Calculated properties

PdPtH6 (space group R-3, No. 148) (+1.6% biaxial strain in the (10-10) plane) was studied in LDA, where its mean atomic volume equals 7.9 Å³ per atom.